Simulation summary

| Formula | Symmetry | Theory | K_0 [GPa] | experiment |
|---|---|---|---|---|
| 3R-MoSe₂ | R3m | r2SCAN+rVV10 | 50 | MoSe2 (P63/mmc): bulk modulus 45.7 GPa |
| TaNiO₄ | I4₁md | r2SCAN | 203 | - |
| InMg₄ | P2₁/m | r2SCAN | 43 | - |
| Th₂K₂Se₅ | Cmcm | r2SCAN+rVV10 | 34 | - |
| FeTbSi₂ | Cmcm | r2SCAN | 118 | - |
| RuFePr₂Si₂ | P-4m2 | r2SCAN | 73 | - |
| Ga₅CuSe₈ | C2 | r2SCAN+rVV10 | 48 | - |
| WZr₃Ba₂F₂₀ | P1 | r2SCAN | 42 | - |
| Gd7InNb8O32 | C2 | r2SCAN | 146 | - |
| Al₁₈CdCo₈Mn₉ | C2/m | r2SCAN | 104 | - |
| Ti4V7MoO28 | R3 | r2SCAN | 63 | - |
| Mo₂O₃ | R-3c | r2SCAN | 294 | - |
| CsGeSe₃ | P-1 | r2SCAN+rVV10 | 13 | - |
| LaMoN3 | C2/c | r2SCAN | 91 | - |
| TiDyO₃Cl | C2/m | r2SCAN | 103 | - |
| Al₄ZnCa₃O₁₀ | Pca2₁ | r2SCAN | 105 | - |